First-principles data

Crystal	Symmetry	Case	Method	Remark	Result
MgO	-	interstitial Au (Auᵢ)	r2SCAN meta-GGA	the spin is unsure; a lower state may be missing	unpaired electrons (charge +3) 0.0; unpaired electrons (charge +2) 1; unpaired electrons (charge +1) 0.0; unpaired electrons (charge 0) 1; unpaired electrons (charge -1) 0.0; local moment on the Au atom (charge +2, in its PAW sphere) 0.33 μB
monoclinic ZrO₂	P2₁/c	Mn at the Zr position (MnZr)	r2SCAN meta-GGA	-	unpaired electrons (charge +2) 1; unpaired electrons (charge +1) 2; unpaired electrons (charge 0) 3; unpaired electrons (charge -1) 4; unpaired electrons (charge -2) 5; local moment on the Mn atom (charge +2, in its PAW sphere) 2.35 μB
β-Si3N4	P63/m	Ba on Si's site	r2SCAN meta-GGA	-	unpaired electrons (charge -1) 1; unpaired electrons (charge -2) 0.0
ZnTe	-	interstitial Si (Siᵢ)	r2SCAN+rVV10	the spin is unsure; a lower state may be missing	unpaired electrons (charge +2) 0.0; unpaired electrons (charge 0) 0.0; unpaired electrons (charge -1) 1; unpaired electrons (charge -2) 0.0; local moment on the Si atom (charge -1, in its PAW sphere) 0.11 μB